Simulation summary

rev-vdW-DF2 gives HCOOH on Cl-precovered Ir(111) (7.8 Cl/nm²) (slab area 1.03 × 10⁻¹⁴ cm² per cell) (remark: the search may have missed a lower arrangement of the layer) a longest O-C bond length within the adsorbate of 1.35 Å, a C-H bond length within the adsorbate of 1.11 Å and a O-H bond length within the adsorbate of 0.99 Å.